Na3SrB5O10 (P-1) by DFT (r2SCAN) => hole effective mass at 3° from the normal to the ac plane 5.3 m₀, m_h* at 18° from [101] 22 m₀, m_h* at 2° from [10−1] 38 m₀